Computed values

ordered Si0.5Ge0.5 [#166], biaxially strained by -1% in the (11-20) plane; GFN1-xTB (tight binding); lowest optical-branch frequency at the BZ center (negative for an imaginary mode) 62.27 cm-1
Ge2STe [Pm], +0.8% biaxial strain in the (001) plane; PET-OMat-S (machine-learned potential); lowest optical-branch frequency at the BZ center (negative for an imaginary mode) 69.15 cm-1
LaCu2In [Fm-3m], -4.5% uniaxial strain along [111]; DFT (PBEsol); lowest optical-branch frequency at the BZ center (negative for an imaginary mode) 79.01 cm-1
Al4SSeTe2 [#156], +3% equibiaxial strain in (0001), other strain components zero; CHGNet 0.3.0+D3(BJ) (machine-learned potential); lowest optical-branch frequency at the BZ center (negative for an imaginary mode) 15.55 cm-1
B1 FNa, +2% equibiaxial strain in (111), other strain components zero; DFT (PBE); lowest optical-branch frequency at the BZ center (negative for an imaginary mode) 204.8 cm-1; relative permittivity ε_r (electronic contribution, averaged over directions) 1.843; directionally averaged long-wavelength refractive index 1.358; birefringence (n_e − n_o) 0.000 [lab value: unstrained FNa (Fm-3m): electronic permittivity 1.74, refractive index 1.3 (transparent region)]
Al2O8SnZn3 [#8]; MACE-MPA-0 (machine-learned potential); lowest optical-branch frequency at the BZ center (negative for an imaginary mode) 90.79 cm-1
HfSb2Se2Sr [#99], lattice fixed to that of SrHfSb2Te2; DFT (PBE); lowest optical-branch frequency at the BZ center (negative for an imaginary mode) -67.97 cm-1
AgBaBi [#194], at p = 1 GPa; r2SCAN meta-GGA; lowest optical-branch frequency at the BZ center (negative for an imaginary mode) 36.22 cm-1
HfO9Pb3Ti2 [#123]; PBE+U; lowest optical-branch frequency at the BZ center (negative for an imaginary mode) -161.5 cm-1
Al2GeSiO7 [Cm]; SevenNet-0+D3(BJ) (machine-learned potential); lowest optical-branch frequency at the BZ center (negative for an imaginary mode) -37.60 cm-1
GaN [#194], NiAs-type input structure; DFT (PBE); lowest optical-branch frequency at the BZ center (negative for an imaginary mode) -42.92 cm-1; relative permittivity ε_r (electronic contribution, averaged over directions) 9.353 [lab value: GaN (hexagonal, P63mc): electronic permittivity 5.35 (298 K)]
ordered Hf0.5Zr0.5O2 [#166], at p = 6 GPa; MACE-MPA-0 (machine-learned potential); lowest optical-branch frequency at the BZ center (negative for an imaginary mode) 101.1 cm-1
MnW3 [#166]; PET-OMat-S (machine-learned potential); lowest optical-branch frequency at the BZ center (negative for an imaginary mode) 88.32 cm-1
Ca2O4Sn [#55]; PET-MAD-S 1.6+D3(BJ) (machine-learned potential); lowest optical-branch frequency at the BZ center (negative for an imaginary mode) 107.1 cm-1
Co2Ni5 [#71]; PET-OMat-S (machine-learned potential); lowest optical-branch frequency at the BZ center (negative for an imaginary mode) 92.38 cm-1
ClCo2P [#156]; PET-OMat-S (machine-learned potential); lowest optical-branch frequency at the BZ center (negative for an imaginary mode) 48.09 cm-1